Calculated properties

| compound | symmetry | case | theory | remark | result |
|---|---|---|---|---|---|
| α-cristobalite SiO₂(101) surface with 4.9 single silanol groups per nm² | - | band of the O-C stretch of CH3 bonded to O (mixed with the Si-O stretch of O bonded to C and Si; 3 modes per cell) at the reacting site after the step O-H* + Si(nPr)(OMe)3 → O-Si(OMe)3* + C3H8, A_cell = 1.6 nm² | DFT-PBEsol | the product may have lower forms | average interatomic distance in the bonds that stretch 1.433 Å |
| w-AlN | - | complex formed by a Mg atom occupying an Al lattice site and a B atom occupying an Al lattice site, +1 charge state, spin-1, near-Cs symmetry | r2SCAN on HSE06 geometries | - | total net spin on aluminum atoms 0.00 electrons; total net spin on boron atoms 0.00 electrons; total net spin on magnesium atoms 0.02 electrons; total net spin on nitrogen atoms 1.99 electrons |
| β-Si₃N₄ | - | Hg atom occupying a Si lattice site, charge +1, spin 3/2, about C1 symmetry, nucleus: N with 2 Si at 1.74 Å and 1 Hg at 2.13 Å, with the most spin | hybrid DFT (HSE06) | the ground state is unsure | l = 1 component of the spin population in the atom's PAW sphere 0.537 electrons |
| free-standing HfO₂ slab (parent phase: polar orthorhombic Pca21, orientation: (111), cation layers: 6) | - | c as the polar axis, (1×2) cell, adsorbates: 2 OH⁻ (positive face) and 2 H⁺ (negative face), defects per 90 Å² cell: 2 Y_Hf and 1 V_O, dopant site: outermost cation layer at the negative polar face | one-shot HSE06 on r2SCAN+rVV10 orbitals and geometries | not checked against measurements; sensitive to the arrangement of H; the k-mesh can miss a band edge | ionisation energy EI on the P+ side 7.27 eV; VBM depth below the vacuum level of the negative polar face 6.43 eV; Eea (positively polarised face) 1.89 eV; χ (P⁻ surface) 1.05 eV; calculated band gap (counting any surface states) 5.37 eV |
| reaction [Fe(C₆H₅O₇)(H₂O)₃]⁻(aq) ⇌ [Fe(C₆H₅O₇)(OH)(H₂O)₂]²⁻(aq) + H⁺(aq) | - | ligand, in any protonation state: citrate | ωB97M-V/C-PCM//B3LYP-D4 with no outer waters and a literature proton hydration energy | the same calculation in ωB97M-V/SMD missed its lab check | acid dissociation constant (pKa) at 25 °C 11.2 |
| Al2O3 on 4H-SiC(0001) | - | Al atom (bonded to 3 O at 1.81 to 1.90 Å, 1 C at 2.01 Å and 1 F at 2.15 Å; bonded to the added F; 1.0 Å into the amorphous Al2O3 from the interface at the C face (000-1) of 4H-SiC) at a C dangling bond (backed by three Si) with added F (charge 0; 0.4 Å into the 4H-SiC from the interface at the C face (000-1) of 4H-SiC) in a stack | PBEsol ΔSCF on HSE06 geometries | atoms' shifts narrowly missed their lab check; one small model of the interface; includes a wider rearrangement of the stack; the frozen core made Al's shifts 12% off in test molecules | ΔEB(Al 2p) referenced to the average line position inside the a-Al₂O₃ layer without the defect -0.07 eV; initial-state (IS) core-level shift ΔEIS of Al 2p, with the mean binding energy inside the defect-free amorphous Al₂O₃ taken as zero 0.48 eV; total minus initial-state Al 2p BE shift, both measured from the mean line inside the amorphous Al₂O₃ with the defect absent -0.55 eV |
| zinc-blende InP | F-43m | Se on P's site next to interstitial H, charge 0, atom: Se with 4 In at 2.68 to 3.13 Å, part of the defect | PBEsol ΔSCF on r2SCAN geometries | such values missed their lab check, which had only other elements; one k-point can split like atoms by about 0.3 eV | Se 3d core-level binding energy shift relative to substitutional Se on the P site in charge state +1 -0.49 eV |
| the transition state of the gas-phase ligand exchange PtF6 + SiH2I2 → PtF5I + SiH2FI | - | triplet path, step 2 of 2 | ωB97X-D3(BJ) | - | abs(ν_imag) 117 1/cm; bond length d_F–I of the additional bond between the two reacting species 2.34 Å; MBO(F–I) for the additional bond between reactants 1 and 2 0.36; Hirshfeld charge of the first reactant fragment -0.59 e; sum of atomic spin populations over the first reactant 0.61 |
| amorphous mixed oxide of indium, gallium and zinc in the atomic proportions 10:1:1 | - | O atom (bonded to 4 In at 2.12 to 2.23 Å), pristine structure from quench run 5 | r2SCAN with semicore states | such values missed their lab check; a learned potential made the glass; the sign means little, as η is near 1 | NQCC C_Q for ¹⁷O -1.90 MHz |
| aqueous [Cd(C2H3O2)(OH)(H2O)3] | - | distorted trigonal bipyramidal, singlet, ligand bound by 1 carboxyl O; ligand, in any protonation state: acetate | ωB97M-V/SMD//B3LYP-D4 with no outer waters | - | q_IAO(Cd) 1.55 e; summed intrinsic-atomic-orbital charge over the acetate ligand -0.78 e; average intrinsic atomic orbital (IAO) charge per coordinated water molecule 0.02 e; IAO charge on the hydroxide ligand -0.82 e; maximum hydrogen IAO charge 0.430 e |
| ZnSnO₃ glass | - | reaction Sn-O + H2 → Sn-H + H-O of one molecule with one Sn-O bond, reaction at Sn in 6-fold O coordination, cleaving a representative 2.09 Å bond to O that is linked to 2 Sn and 1 Zn at 98° and 108° to the cleaved bond | r2SCAN+rVV10 | a learned potential made the glass | ZPE correction to the energy of the reactant complex (relative to the isolated molecule and pristine glass) 0.19 eV |
| Hf–O bond cleavage in HfF₃-OHf(OH)₃ (a cluster model of HfO₂) by H₂O₂ in aqueous solution with the reagent's O–O bond left intact | - | extra explicit waters: 3, etchant: 1 M, path: new group binds to the metal first | LC-ωPBE-D3(BJ)/SMD//B3LYP-D4 | this method missed its lab check; includes the metal's uptake of water; the metal may hold too few waters; forms with a further bridge, which can be much lower, were left out | Gibbs energy change ΔG for forming the prereaction complex from the separated reactants at 25 °C -101.4 kJ/mol; ΔG‡(TS1) vs. separated reactants (Hf–O formation, 25 °C) -78.5 kJ/mol; G(first intermediate) − G(separated reactants) at 25 °C (intermediate with the bond intact and a new non-water group on the metal) -118.3 kJ/mol; Gibbs energy ΔG of transition state 2 (transfer of hydrogen) relative to the infinitely separated reactants at 25 °C -119.6 kJ/mol; ΔG(IM2) relative to isolated reactants (bond unbroken, new metal-bound group other than H₂O, T = 25 °C) -135.3 kJ/mol; G_rel of intermediate 3 (bond intact, new non-H2O ligand on metal, zero at separated reactants, 25 °C) -128.1 kJ/mol |
| HfO2 | Pca21 | F on O's site next to Sr on Hf's site, charge 0, spin 1/2, on the O site with 3 Hf at a mean 2.10 Å, about C1 symmetry, nucleus: O with 1 O at 2.07 Å and 4 Hf at 2.17 to 2.33 Å, 2.07 Å from the atom with the most spin | r2SCAN on HSE06 geometries | this charge is never the stable one; the electron may be partly the host's own; in a test radical the isotropic part was over 25% off the all-electron value | ¹⁷O isotropic hyperfine coupling constant -89.9 MHz; ¹⁷O dipolar hyperfine coupling T (A∥ = a_iso + 2T) -58.5 MHz |
| bare Si₀.₅Ge₀.₅(001)-2×1 | - | band of the Si-H stretch of SiH bonded to two Ge and Si (one mode per cell) at the reacting site after the step Si2H6(g) → Si2H5* + H* (at the two atoms of one dimer (bare Si and bare Si)), A_cell = 2.5 nm² | rev-vdW-DF2 | not checked against measurements; the product may have lower forms | integrated IR absorption intensity per cell, polarised along the surface normal 9.8 km/mol |
| gaseous SiF(NMe2) | - | name: (dimethylamido)fluorosilicon | G0W0@ωB97X-D3(BJ)//ωB97X-D3(BJ) | - | binding energy of occupied level 1, counted from the highest, with levels of like energy grouped 9.5 eV; binding energy of occupied level 2, counted from the highest, with levels of like energy grouped 9.7 eV; binding energy of occupied level 3, counted from the highest, with levels of like energy grouped 13.6 eV; binding energy of occupied level 4, counted from the highest, with levels of like energy grouped 14.4 eV; binding energy of occupied level 5, counted from the highest, with levels of like energy grouped 14.8 eV; binding energy of occupied level 6, counted from the highest, with levels of like energy grouped 15.2 eV |
| the intermediate in the aqueous cleavage of the Ga-P bond of Ga(OH)2(H2O)-PH2 (a cluster model of GaP) by HF | - | 3 further explicit waters, etchant at 1 mol/L, direct path with no adduct; at this point: with the bond whole and no new group other than water on the metal | B3LYP-D4/C-PCM | - | Ga–P(leaving group) distance 2.639 Å |